DFT results

Within DFT-PBEsol, an As dopant on a Ge site (As_Ge) (next to 1 Si and 3 Sn) in Ge₃SiSn₂ (P3m1, No. 156) (1 out of 12) is found to have a density of states within about 0.4 eV of the Fermi energy of 0.157 states/eV per atom.
C₄KY (C2/m, No. 12) was studied in HSEsol, where its calculated Eg equals 3.42 eV.
Within DFT-PBEsol, the (10-10) facet of 2H-GeSi (film thickness: 6.8 Å, termination: H) is found to have a surface formation energy with respect to the bulk and H₂ molecules of 0.238 J/m².
In3Al2P3As2 (Cm) was studied in DFT-PBEsol, where its hole eff. mass (directional harmonic avg.) equals 0.175 m0.
ZnZr₂ (I4/mmm, No. 139) was studied in DFT (LDA), where its density of states within about 0.2 eV of the Fermi energy equals 1.105 states/eV per atom and its ⟨vF⟩ equals 3.192 10⁵ m/s.
Within HSE06+D3(BJ), an Al dopant on a Ge site (Al_Ge) in GeO₄Sn (Pmn2₁, No. 31) (1 out of 4) is found to have a calculated largest energy gap near the Fermi level of 2.293 eV and a calculated HOMO-LUMO energy gap ΔEHL of 0.000 eV.
Within revPBE, the (11-20) surface of Be2YTaSi2 (P-3m1) (7.4 Å film) (remark: doubtful: it includes the strain energy of another functional's geometry) is found to have an E_surf of 1.60 J/m².
Within DFT (r2SCAN), Sn3Ag4In5 (Cm) is found to have a D_calc of 8.263 g/cm^3, an average nearest-neighbor distance of 2.933 Å, a lattice parameter along the a axis of 9.871 Å, a unit-cell edge length b of 5.705 Å, a lattice parameter c of 9.719 Å and an angle β between the conventional lattice vectors a and c of 90.08 deg.
Within DFT (LDA), Co₂PdS₄ (Fd-3m, No. 227) is found to have an atomic volume of 14.6 A^3/atom.
Within DFT-PBEsol, a neutral vacancy on the Hf sublattice (V_Hf) in C49 HfSi₂ (Cmcm, No. 63) (30-atom supercell) is found to have an average outward movement of the atoms coordinating the defect site of -0.126 Å and a largest host-atom relaxation distance of 0.216 Å.
The (11-20) facet of AgInNi (P3m1, No. 156) (8.9-Å-thick slab) was studied in DFT-PBEsol, where its E_surf equals 1.00 J/m².
Within DFT-PBEsol, the (110) facet of C₂NbTa (P4/mmm, No. 123) (6.7-Å-thick slab) is found to have an E_surf of 1.77 J/m².